Formula & Space group & System & Functional & Remark & Mean density of states in a window of roughly ±0.4 eV centred on E$_F$ [states/eV per atom] \\
\hline
WNb$_2$TaS$_8$ & #160 & bromine-for-sulfur substitution (site 5 of 8), 1 in every 24 substituted & r2SCAN+D3(BJ) & - & 0.489 \\
Sc$_6$Mg$_2$C & #225 & neutral interstitial nitrogen atom, 36 atoms/cell & PBEsol & doubtful: the average over energy may be far from the value at the Fermi level itself, and can even change the other way & 1.111 \\